Simulation summary

DFT-r2SCAN gives AgMgO4RbSn(100) surface (#14) a work function Φ of 1.52 eV.
DFT-r2SCAN gives the (311) surface of NiGaSn (Cmce) (no spin) a work function Φ of 4.45 eV.
DFT-r2SCAN predicts that Al19Pt8Y3(10-11) surface (#194) has a work function Φ of 3.97 eV.
DFT-r2SCAN gives Al6Fe5(114) surface (#71) a work function Φ of 4.34 eV.
DFT-r2SCAN gives the (11-22) surface of AgHfTi2S6 (P-31m) a work function Φ of 5.47 eV.
DFT-r2SCAN predicts that NiTe2Zr(01-11) surface (#164) (non-spin-polarized) has a work function Φ of 4.25 eV.
DFT-r2SCAN predicts that the (130) surface of CrB-type HfAl (Cmcm) has a work function Φ of 4.21 eV.
DFT-r2SCAN gives Nb5Si3(111) surface (#140) a work function Φ of 4.10 eV.
DFT-r2SCAN predicts that FeMgRh2(331) surface (#225) has a work function Φ of 4.09 eV.
DFT-r2SCAN predicts that the (100) surface of rock-salt CrN (Fm-3m) has a work function Φ of 3.57 eV.
DFT-r2SCAN gives the (001) surface of Hf7Pd35Te12 (I4/mmm) a work function Φ of 4.54 eV.
DFT-r2SCAN predicts that half-Heusler GaLiSn(310) surface has a work function Φ of 3.84 eV.